DFT results

Compound; Space group; Case; Functional; Remark; Density of states within about 0.2 eV of the Fermi energy [states/eV per atom]
Ta3CN2; Amm2; (010) surface, 9.2 Å film; DFT-LDA; -; 0.510
ThRhSi3 (thorium rhodium silicide); #107; (100)-oriented surface, slab thickness = 8.5 Å; r²SCAN; doubtful; 0.240
CrSi2-type tantalum digermanide; -; -; GGA-PBEsol; -; 0.367
TaNiSi2; Pmn21; (100) surface, 4.1 Å film; GGA-PBE; -; 0.583